Computed values

O–F pair (neutral atoms, isolated), putative electronic ground state by scalar-relativistic r²SCAN => highest occupied orbital energy (0.07 Å apart) -7.65 eV, highest occupied orbital energy (0.1 Å apart) -7.31 eV, highest occupied orbital energy (0.125 Å apart) -7.21 eV, highest occupied orbital energy (0.15 Å apart) -7.17 eV, highest occupied orbital energy (0.2 Å apart) -7.03 eV, highest occupied orbital energy (0.25 Å apart) -5.83 eV
Te–Hf pair (neutral atoms, isolated), putative electronic ground state by scalar-relativistic r²SCAN => highest occupied orbital energy (1.5 Å apart) -3.79 eV, highest occupied orbital energy (1.6 Å apart) -4.19 eV, highest occupied orbital energy (1.8 Å apart) -4.34 eV, highest occupied orbital energy (2 Å apart) -4.52 eV, highest occupied orbital energy (2.2 Å apart) -4.72 eV, highest occupied orbital energy (2.4 Å apart) -4.93 eV
an isolated pair of neutral Mg and Lu atoms, lowest electronic state found by scalar-relativistic r²SCAN => highest occupied orbital energy (0.25 Å apart) -3.57 eV, highest occupied orbital energy (0.3 Å apart) -3.00 eV, highest occupied orbital energy (0.35 Å apart) -2.85 eV, highest occupied orbital energy (0.4 Å apart) -2.77 eV, highest occupied orbital energy (0.45 Å apart) -2.73 eV, highest occupied orbital energy (0.5 Å apart) -2.72 eV
an isolated pair of neutral Ga and In atoms, lowest electronic state found by scalar-relativistic r²SCAN => highest occupied orbital energy (2.2 Å apart) -4.51 eV, highest occupied orbital energy (2.4 Å apart) -4.29 eV
Al–Te pair (neutral atoms, isolated), putative electronic ground state by scalar-relativistic r²SCAN => highest occupied orbital energy (1.8 Å apart) -5.49 eV, highest occupied orbital energy (2 Å apart) -5.87 eV, highest occupied orbital energy (2.2 Å apart) -6.02 eV
Ne–Lu pair (neutral atoms, isolated), putative electronic ground state by scalar-relativistic r²SCAN => highest occupied orbital energy (2 Å apart) -2.43 eV, highest occupied orbital energy (2.2 Å apart) -2.47 eV, highest occupied orbital energy (2.4 Å apart) -2.46 eV, highest occupied orbital energy (2.6 Å apart) -2.51 eV, highest occupied orbital energy (2.8 Å apart) -2.55 eV, highest occupied orbital energy (3 Å apart) -2.57 eV
O–Cr pair (neutral atoms, isolated), putative electronic ground state by scalar-relativistic r²SCAN => highest occupied orbital energy (0.125 Å apart) -3.74 eV, highest occupied orbital energy (0.15 Å apart) -3.68 eV, highest occupied orbital energy (0.2 Å apart) -3.66 eV, highest occupied orbital energy (0.25 Å apart) -3.77 eV, highest occupied orbital energy (0.3 Å apart) -4.00 eV, highest occupied orbital energy (0.35 Å apart) -4.11 eV
Si–Ni pair (neutral atoms, isolated), putative electronic ground state by scalar-relativistic r²SCAN => highest occupied orbital energy (1.1 Å apart) -4.55 eV, highest occupied orbital energy (1.2 Å apart) -4.27 eV, highest occupied orbital energy (1.3 Å apart) -4.09 eV, highest occupied orbital energy (1.4 Å apart) -4.52 eV, highest occupied orbital energy (1.5 Å apart) -4.63 eV, highest occupied orbital energy (1.6 Å apart) -4.71 eV
an isolated pair of neutral Rh and Ba atoms, lowest electronic state found by scalar-relativistic r²SCAN => highest occupied orbital energy (0.8 Å apart) -2.75 eV, highest occupied orbital energy (0.9 Å apart) -2.33 eV, highest occupied orbital energy (1 Å apart) -2.61 eV, highest occupied orbital energy (1.1 Å apart) -2.70 eV, highest occupied orbital energy (1.2 Å apart) -2.71 eV, highest occupied orbital energy (1.3 Å apart) -2.68 eV
an isolated pair of neutral Cr and Ni atoms, lowest electronic state found by scalar-relativistic r²SCAN => highest occupied orbital energy (0.6 Å apart) -2.61 eV, highest occupied orbital energy (0.7 Å apart) -4.25 eV, highest occupied orbital energy (0.8 Å apart) -4.33 eV, highest occupied orbital energy (0.9 Å apart) -4.35 eV, highest occupied orbital energy (1 Å apart) -3.52 eV, highest occupied orbital energy (1.1 Å apart) -3.37 eV
H–Sc pair (neutral atoms, isolated), putative electronic ground state by scalar-relativistic r²SCAN => highest occupied orbital energy (0.05 Å apart) -2.88 eV, highest occupied orbital energy (0.07 Å apart) -2.87 eV, highest occupied orbital energy (0.1 Å apart) -2.84 eV, highest occupied orbital energy (0.125 Å apart) -2.78 eV, highest occupied orbital energy (0.15 Å apart) -2.71 eV, highest occupied orbital energy (0.2 Å apart) -3.04 eV
N–Hg pair (neutral atoms, isolated), putative electronic ground state by scalar-relativistic r²SCAN => highest occupied orbital energy (0.2 Å apart) -3.02 eV, highest occupied orbital energy (0.25 Å apart) -2.97 eV, highest occupied orbital energy (0.3 Å apart) -4.77 eV, highest occupied orbital energy (0.35 Å apart) -6.00 eV, highest occupied orbital energy (0.4 Å apart) -6.58 eV, highest occupied orbital energy (0.45 Å apart) -6.23 eV